According to r²SCAN, Mg6AlBi (Amm2, #38) has an enthalpy of formation of 0.01 eV per atom.
According to r²SCAN, Zn2(BO3)(OH) (P21) has a m$_h$* (∥ b) of 1.3 m_e and a hole effective mass along [101] of 2.2 m_e.
According to r²SCAN, orthorhombic V$_3$MnIr$_4$ (Cmmm) has a magnetic moment on the manganese atom of 3.27 μ_B.
According to r²SCAN, orthorhombic Fe$_3$Zn$_5$ (Cmmm) has an elastic constant C$_{44}$ of 79.5 GPa, an elastic constant C$_{55}$ of 109 GPa and an elastic constant C$_{66}$ of 76.8 GPa.
At the r²SCAN level, cubic BaCoGa$_3$ (Pm-3m) shows an absorption cross section per unit volume of a small sphere in water from 400 to 700 nm of 9.9 μm²/μm³ and an absorption cross section per unit volume of a small sphere in water from 700 to 1350 nm of 4.7 μm²/μm³.
According to r²SCAN+rVV10, C24H24Cl2CuN8O10 (P-1) has a Cu-site V$_{zz}$ of -13.2 ×10²¹ V/m², an EFG asymmetry parameter η at the Cu site of 0.09, an absolute value of eQV_zz/h at the copper nucleus of 70.0 MHz, a highest zero-field quadrupole resonance frequency of the Cu nuclei of 35.0 MHz, a Cl-site V$_{zz}$ of 0.85 ×10²¹ V/m² and an EFG asymmetry parameter η at the Cl site of 0.25.
At the r²SCAN level, orthorhombic Th$_2$Al$_2$C$_3$ (Pnnm) shows a R(450 nm) of 48 %, a R(550 nm) of 48 %, a R(633 nm) of 47 % and a R(650 nm) of 47 %.
According to r²SCAN, hexagonal La$_3$PdIn$_5$ (P-62m) has a ħω_p of 2.11 eV, a root mean square (RMS) electron velocity on the Fermi surface of 3.36 ×10⁵ m/s, a resistivity–mean free path product (ρλ) of 40.4 ×10⁻¹⁶ Ω m², a plasma frequency along the direction where it is lowest of 2.04 eV, a maximum plasma frequency of 2.15 eV and a ρ × λ (best axis) of 37.6 ×10⁻¹⁶ Ω m².